DFT results

organosilicate glass (SiCOH) with CH2 as a quarter of its bridges (modelled as Si32C16O48H32), reaction Si-O + HF → Si-F + H-O of one molecule with one Si-O bond, at one 1.63 Å bond picked as typical, with the attacked Si bonded to 4 O, and the leaving O to 2 Si at an angle of 144° to the bond
functional: r2SCAN+rVV10
remark: the glass is a bond-switching model
zero-point correction to the energy of the molecule beside the bond before it reacts (relative to the free gas and the empty glass): 0.07 eV
zero-point correction to the reaction energy (from the free gas and the empty glass): 0.11 eV

porous low-k organosilicate glass (SiCOH) with two methyl groups per three Si atoms (simulated as Si27C18O45H54), reaction Si-CH3 + H2 → Si-H + CH4 of one molecule with one Si-CH3 bond, 1.84 Å bond selected for a low-energy activated complex, first shell of 3 O and 1 C for the attacked Si, 3 H and 1 Si for the leaving C, Si–C–neighbor angles 109°, 111°, 112°
functional: r2SCAN+rVV10
remark: the glass is a bond-switching model
zero-point correction to the energy of the molecule beside the bond before it reacts (relative to the free gas and the empty glass): 0.03 eV
zero-point correction to the reaction energy (from the free gas and the empty glass, with the by-product removed to the gas): 0.18 eV